Sr2CO4 (space group Pnma) by r2SCAN+rVV10 -> net moment 0.0 μB/atom
Ca12Te4O25 (space group P1) by DFT (r2SCAN) -> bulk modulus 107 GPa
CsLaMgTe3 (space group Cmcm) by DFT (r2SCAN) -> bulk modulus 17 GPa
NaLiZnB2O5 (space group P-1) by DFT (r2SCAN) -> density 2.91 g/cm³, energy above competing phases 41 meV/atom, cohesive energy 5.33 eV/atom
Ba16GaZr3O24 (space group P1) by r2SCAN0 -> density 6.13 g/cm³, energy above competing phases 82 meV/atom
Ce6UO12 (space group R-3) by DFT (r2SCAN) -> energy of formation -3.8 eV/atom
rutile CrO2 (space group P42/mnm) by DFT (PBEsol) -> largest atomic moment 1.70 μB, magnetisation 0.84 T, size of the spin polarisation at Fermi level 100 %, lead of parallel spins over the best other order 23 meV per magnetic atom; vs lab value: saturation magnetisation 0.628 T (approximate value)
AlGe2AsO8 (space group Cmmm) by r2SCAN+rVV10 -> theoretical band gap 2.4 eV
RbHf3N4 (space group P63mc) by DFT (r2SCAN) -> volume 14 Å³/atom
EuErRuH6(111) surface (space group F-43m) by DFT (r2SCAN) -> adsorption energy of whole H2 in r2SCAN -0.16 eV
LaSbSiO6 (space group P312), F on O's site by the study of a defect in HSE06 (with r2SCAN's lattice and size correction) -> dopant donor level below the conduction-band bottom, by HSE06 1.63 eV, defect's acceptor level by HSE06, above the valence-band top 4.26 eV, defect's deepest level by HSE06, from the nearer band edge 1.63 eV
TiCr2 (space group I4/mmm) by DFT (r2SCAN) -> net moment 0.0 μB/atom
BiSb3S6 (space group P21/m) by r2SCAN+rVV10 -> binding energy of a hydrogen-like donor 2.6 meV, orbital radius of a hydrogen-like donor 61.8 Å, static permittivity that screens a point charge 45.9
Li3CuAl2O4F2 (space group P63/mmc) by DFT (r2SCAN) -> volume 9 Å³/atom
La3AlTe6 (space group Cmc21) by DFT (r2SCAN) -> net moment 0.0 μB/atom
CoOs4Ir4Au (space group P-3m1) by DFT (r2SCAN) -> energy of formation 0.0 eV/atom